Simulation summary

We ran r2SCAN+rVV10//rev-vdW-DF2 on HCOOH on Mo(110) with 10.7 preadsorbed CO per nm² (1.12 nm² cell) (remark: the same calculation in rev-vdW-DF2 missed its lab check on clean surfaces) and found that its E_ad (negative = bound) is -1.00 eV and its adsorption energy penalty vs. the clean surface (positive = weaker binding) is 0.93 eV.
We ran rev-vdW-DF2 on Ru(Me-amd)2(CO)2 adsorbed on Ru(10-15) precovered with 23.6 B per nm² (1.69 nm² cell, Me-amd: N,N'-dimethylacetamidinate) (remark: this method missed its lab check on clean surfaces; the search may have missed a lower arrangement of the layer) and found that its E_ad (negative = bound) is -3.52 eV.
We ran HSE06-D3//r2SCAN+rVV10 on Ge(100)-(2×1) with one Cl on each dimer atom and adsorbed WCl5 (coverage 0.78 per nm², intact) (remark: not checked against measurements) and found that its energy of adsorption, negative when adsorption is favorable is -0.53 eV.
We ran rev-vdW-DF2//r2SCAN+rVV10 on CF2 on chlorine-treated α-Al2O3(0001) with 5.1/nm² terminal Cl and 5.1/nm² bridging OH (coverage 0.73 per nm², intact) (remark: not checked against measurements; at best metastable, as a reacted form is lower in r2SCAN+rVV10; a bond of the surface opens) and found that its energy of adsorption, negative when adsorption is favorable is -0.62 eV.